Simulation summary

Q: What does r²SCAN give for Ir2Li3Os in P63/mmc?
A: The calculated VBM–CBM gap is 0.0 eV.

Task: estimate the r²SCAN result for CuCo(CN)2 in Cc.
Answer: formation energy from the elements 0.4 eV atom⁻¹

Task: estimate the r²SCAN+D4 result for AsClF7Sb in P-1.
Answer: net magnetic moment μ 0.0 μ_B/atom

Q: What does r²SCAN give for B6CeFeRu in Imm2?
A: The net magnetic moment μ is 0.0 μ_B/atom.

Task: estimate the HSE result for F6PbTh in Pmma.
Answer: calculated minimum vertical gap between the valence and conduction bands 7.19 eV

Task: estimate the r²SCAN+rVV10 result for PRuTh in P63/mmc.
Answer: net magnetic moment μ 0.0 μ_B/atom

Q: What does an optimally tuned hybrid (PBE-based) give for cubic strontium metagermanate?
A: The tuned short-range exact-exchange admixture is 26.8 % and the spread Ω of the Wannier function used in the optimal tuning is 1.08 Å².

Task: estimate the HSE result for Cr5F13 in C2/m.
Answer: calculated minimum vertical gap between the valence and conduction bands 3.15 eV and ρ_calc 3.53 g/cm3

Task: estimate the r²SCAN result for CdSc(CO3)2 in R-3.
Answer: V/N 13 A^3/atom

Task: estimate the GGA-PBE result for AsBiNiO5 in P-1.
Answer: largest atom-resolved magnetic moment 1.55 μB, magnetization 0.00 T and energetic preference for ferromagnetism over the lowest-lying alternative ordering -14 meV per magnetic atom

Task: estimate the HSE result for lithium permanganate (LiMnO4) in Cmcm.
Answer: calculated minimum vertical gap between the valence and conduction bands 2.70 eV

Task: estimate the GGA-PBE result for PdS6Ta2 in C2/m.
Answer: ρ_calc 5.23 g/cm3, decomposition energy (negative if stable) -26 meV/atom, cohesive energy per atom 5.12 eV atom⁻¹ and N(E_F) 0.13 per eV per atom

Q: What does r²SCAN give for CdNa2Sn in P63/mmc?
A: The formation energy from the elements is -0.3 eV atom⁻¹.

Task: estimate the r²SCAN result for Fe2Rb2S4Zn in P42/nnm.
Answer: ρ_calc 3.73 g/cm3, decomposition energy (negative if stable) 79 meV/atom and cohesive energy per atom 3.62 eV atom⁻¹

Q: What does r²SCAN give for AlFe3Sc2 in P63/mmc?
A: The net magnetic moment μ is 0.0 μ_B/atom.

Q: What does r²SCAN give for B2CaLi2O5 in P21/m?
A: The V/N is 11 A^3/atom.